Simulation summary

1. Ba₂HfZrS₆ (barium hafnium zirconium sulfide) (Fm-3m, cubic): r2SCAN+rVV10 formation energy per atom -2.13 eV per atom
2. Ni2Co3O8 (P-1): r2SCAN+U formation energy per atom -0.99 eV per atom
3. Ba2NiTe3O12 (R-3m): r2SCAN+U formation energy per atom -1.72 eV per atom
4. Pb2UTeO8 (P21/c): r2SCAN meta-GGA formation energy per atom -1.97 eV per atom
5. C₄H₉O₃ReS (P2₁2₁2₁, orthorhombic): r2SCAN+rVV10 formation energy per atom -0.44 eV per atom
6. CrVW₂O₈ (chromium vanadium tungsten oxide) (Cmmm, orthorhombic): r2SCAN+U formation energy per atom -2.30 eV per atom
7. double perovskite Ba₂LuRuO₆: r2SCAN meta-GGA formation energy per atom -2.76 eV per atom
8. monoclinic manganese metagermanate: r2SCAN+U formation energy per atom -2.00 eV per atom
9. dilithium tartrate (Cc, monoclinic): r2SCAN+rVV10 formation energy per atom -1.18 eV per atom
10. lanthanum gallium garnet (Ia-3d, cubic): r2SCAN meta-GGA formation energy per atom -2.75 eV per atom
11. thortveitite-type dimagnesium diphosphate: r2SCAN meta-GGA formation energy per atom -2.77 eV per atom
12. MgPt(BO₃)₂ (R-3, rhombohedral): r2SCAN meta-GGA formation energy per atom -2.13 eV per atom